Computed values

| Formula | Space group | Case | Theory | Remark | Result |
|---|---|---|---|---|---|
| orthorhombic ZnGeN2 | - | Ge-site vanadium, 1 in every 8 substituted | SCAN+rVV10 | - | net spin moment of the cell 1 μB; largest spin moment on one atom 0.962 μB |
| GeP | - | As(P) center in a sheet, 1 in every 18 substituted | hybrid DFT (HSE06) | - | electron affinity 4.0 eV |
| Y2CuO4 | Cmce | (110)-oriented surface, 9.8 Å thick film | hybrid DFT (HSE06) | - | electron affinity 4.3 eV |
| Y6Zn3Si2Ge | C2/m | - | PET-OMat-S (machine-learned potential) | - | energy of formation -0.5 eV/atom |
| MgIr4 | I4/m | (110)-oriented surface, 4.3 Å thick film | DFT (r2SCAN) | - | mean distance to the nearest neighbour 2.512 Å; distance between the film's outermost nuclei 2.480 Å; shortest distance between two atoms 2.480 Å |
| CdHgZn2S4 | Pm | V(S)^× center (next to 1 Cd, 2 Hg and 1 Zn), 32 atoms per supercell | hybrid DFT (HSE06) | - | calculated widest gap near the Fermi level 2.459 eV; calculated gap between filled and empty levels 2.459 eV |
| Ge7SbSi16 | P-3m1 | far configuration | GFN1-xTB (tight binding) | - | interaction energy of the pair (negative for attraction) 0.099 eV |
| Ba2Pt2In | C2/c | - | MACE-MPA-0 (machine-learned potential) | - | bulk modulus 49 GPa |
| Pd3AgZn | C2/m | - | DFT (r2SCAN) | - | density of states within about 0.2 eV of the Fermi level 0.340 states/eV per atom |
| Li2CuO2 | C2/m | Se(O) center, 1 in every 12 substituted | r2SCAN0 | doubtful | calculated widest gap near the Fermi level 3.381 eV |
| TaMnCo2 | Fm-3m | - | OFR2 | - | density of states within about 0.4 eV of the Fermi level 0.502 states/eV per atom; spin polarisation near the Fermi level 64.94 %; largest spin moment on one atom 3.484 μB |
| LaBr2 | - | Cl(Br) center in a sheet, 1 in every 24 substituted | DFT (r2SCAN) | doubtful: the cells may differ in a second way, such as a distortion that only some of them made, so their differences needn't come from the stated change | substitution energy -0.5 eV |
| La2Pd4AuAl3 | P-4m2 | neutral Au-on-Al antisite (5-fold site), 40-atom cell, from the pure elements | hybrid DFT (HSE06) | doubtful: it includes the strain energy of another functional's geometry | defect formation energy 0.4 eV |
| ScZrRh2 | Fm-3m | (110)-oriented surface, 6.8 Å thick film | HSEsol | - | work function 4.2 eV |
| RuZn3 | I4/mmm | (100) surface, 3.7 Å film | DFT (r2SCAN) | - | mean distance to the nearest neighbour 2.481 Å; distance between the film's outermost nuclei 4.197 Å; shortest distance between two atoms 2.434 Å |
| TaW4Ge2Si8 | I4/mmm | Al substituting for Si (site 2 of 4), 6.25% Al | optB88-vdW | - | density of states within about 0.4 eV of the Fermi level 0.216 states/eV per atom |
| Ta3Nb4Rh | - | (110)-cut slab, roughly 9 angstroms thick | HISS | - | work function 4.7 eV |
| Ho2Fe6BC3 | P-6m2 | - | hybrid DFT (HSE06) | doubtful: it includes the strain energy of another functional's geometry | energy of mixing from HoFe3B2 and HoFe3C2 in the P6/mmm structure 96.57 meV/atom |
| HfZrS2Te2 | C2/m | sheet, 3 layers | rVV10 | - | calculated band gap 0.0 eV |
| Ba3LaTi4O12 | P4/mmm | V(O)^× center (site 1 of 3), supercell size: 40 atoms, reference: pure elements | DFT (r2SCAN) | doubtful: it includes the strain energy of another functional's geometry | defect formation energy 6.3 eV |
| Cs2RbFeF6 | Fm-3m | (110)-oriented surface, 9.7 Å thick film | hybrid DFT (HSE06) | - | electron affinity 2.4 eV |
| HfPtPd2 | I4/mmm | (100)-oriented surface, 5.9 Å thick film | hybrid DFT (HSE06) | - | density of states within about 0.2 eV of the Fermi level 0.337 states/eV per atom |
| KCuH2 | C2/m | (110) surface, 8.3 Å film | DFT-PBEsol | - | ionization energy 3.3 eV |
| Mg2HfZr3In2 | Fmmm | - | MS0 | doubtful: it includes the strain energy of another functional's geometry | energy of mixing from MgZr2In and MgHf2In in the P4/mmm structure -0.617 meV/atom |